| Compound | Space group | Functional | m_e* [m0] |
|---|---|---|---|
| Sr₂H₃I | P3̄m1, No. 164 | DFT-PBE | 0.58 |